r2SCAN gives ruthenium in Fm-3m (under a constant hydrostatic tension of 2 GPa, in tension along [100], other stresses relaxed, stress and strain counted from the hydrostatic state) (remark: not checked against measurements; approximate; only a few wavevectors were tested) a true stress at the first instability (by a soft phonon) of 21.6 GPa and an engineering tensile strain at the first instability of 6.8 %.